{"compound": "ordered In₀.₈Al₀.₂P", "space_group": "#160", "system": "-2% biaxial strain in the (0001) plane", "method": "DFT-PBE", "(0001) out-of-plane strain [%]": 1.129}
{"compound": "SnHf₂Sr₃O₉", "space_group": "#123", "system": "+3.6% shear strain between [110] and [001]", "method": "DFT (r2SCAN)", "hole effective mass (harmonic mean over directions) [m0]": 1.365}